DFT results

- bare Mo(110), reaction CF3COOH → C2OF3* + O* + H* (in which further bonds part too), 1.12 nm² cell: r2SCAN+rVV10 (remark: not checked against measurements; other bonds change too) energy change from isolated reactants to adsorbed products, surface annealed -5.13 eV
- bare Ru(10-10) surface, reaction MoO2Cl2 → MoO2Cl* + Cl*, surface cell area 0.92 nm²: rev-vdW-DF2//r2SCAN+rVV10 (remark: not checked against measurements; its electronic state is in doubt; r2SCAN+rVV10's magnetism here may be an artefact; the path is probably at a poor site) energy change of reaction from isolated reactants to adsorbed products -4.05 eV
- the reaction SiF2* → SiF* + F* on Si-terminated PtSi(011) (axes b < a < c): optB88-vdW//rev-vdW-DF2 (remark: not checked against measurements) ΔEr (each adsorbed species calculated separately) -0.23 eV
- a-WO3 surface (4.1 OH nm⁻²) representing the native oxide of tungsten, reaction O-H* + MoO2Cl2 → O-MoO2Cl* + HCl at a full inhibitor layer of acetic acid (bound by AcOH + OH* → C2H3O2* + H2O; 3.4 per nm²), less one molecule per cell,, surface cell area 1.46 nm²: r2SCAN+rVV10 (remark: not checked against measurements; a structure isn't fully relaxed; one patch of a glass that a learned potential made) reaction energy from the separated reactants to the separated products 0.03 eV